First-principles data

* amorphous HfO2 with 6.7 OH per nm², reaction [C5H7O2]* + HfCpCl3 → Cl* + [C5H7O2]Hf(C5H5)Cl2* (HfCpCl3 = trichloro(cyclopentadienyl)hafnium) at a full inhibitor layer of acetylacetone (enol) (bound by Hacac + OH* → C5H7O2* + H2O; 3.3 per nm²), 1.19 nm² cell, gas at 10 Pa: transition-state theory on HSE06-D3(BJ)//r2SCAN+rVV10 (remark: not checked against measurements; from a constrained structure, not a true saddle; one patch of a glass that a learned potential made; the true top may be higher; with estimated vibrations) Arrhenius activation energy of the reaction from the adsorbed state (250 °C) 1.40 eV, log10 of the rate constant of the reaction from the adsorbed state in s⁻¹ (250 °C) -1.5, log10 of the forward rate per site in s⁻¹, ignoring the reverse reaction (250 °C) -9.4
* β-Si3N4(0001) with 6.0 Cl and 6.0 NH per nm², reaction Cl* + Hf(NMe2)4 → NMe2* + HfCl(NMe2)3 (Hf(NMe2)4 = tetrakis(dimethylamido)hafnium), 1.50 nm² cell, gas at 10 Pa: transition-state theory on optB88-vdW//r2SCAN+rVV10 (remark: r2SCAN+rVV10 missed its lab check on sticking probabilities) Arrhenius activation energy of the reaction from the adsorbed state (250 °C) 2.07 eV, log10 of the rate constant of the reaction from the adsorbed state in s⁻¹ (250 °C) -11.3, log10 of the reverse rate constant in s⁻¹ (250 °C) -17.4, log10 of the reaction probability per collision (250 °C) -23.9
* amorphous SiO2 surface with an OH density of 4.1 nm⁻², reaction O-H* + Ru(tmm)(CO)3 → O-Ru(CO)3(tmm·H)* (Ru(tmm)(CO)3 = tricarbonyl(trimethylenemethane)ruthenium) at a full inhibitor layer of (dimethylamino)dimethyl(3,3,3-trifluoropropyl)silane (bound by SiMe2(C2H4CF3)(NMe2) + H* → SiC5H10F3* + C2H7N; 2.1 per nm²), less one molecule per cell,, in-plane cell area 1.45 nm², pressure of the gas 10 Pa: transition-state theory on ωB97M-V//r2SCAN+rVV10 (remark: not checked against measurements; one patch of a glass that a learned potential made; the slab has a lower form; with estimated vibrations) Arrhenius activation energy of the reaction from the adsorbed state (250 °C) 1.34 eV, log10 of the rate constant of the reaction from the adsorbed state in s⁻¹ (250 °C) -0.7, log10 of the reverse rate constant in s⁻¹ (250 °C) -0.6, log10 of the forward rate per site in s⁻¹, ignoring the reverse reaction (250 °C) -8.0
* bare Cu(111), reaction SiH(NMe2)3 → Si(NMe2)3* + H* (SiH(NMe2)3 = tris(dimethylamino)silane) at a full inhibitor layer of butanethiol (bound by BuSH → C4H9S* + ½ H2; 6.1 per nm²), less one molecule per cell,, 1.48 nm² cell, gas at 10 Pa: transition-state theory on optB88-vdW//r2SCAN+rVV10 (remark: not checked against measurements; a surface atom is drawn up, over an unknown barrier; from a constrained structure, not a true saddle; with estimated vibrations) Arrhenius activation energy of the reaction from the adsorbed state (250 °C) 3.08 eV, log10 of the rate constant of the reaction from the adsorbed state in s⁻¹ (250 °C) -17.6, log10 of the reaction probability per collision (250 °C) -30.1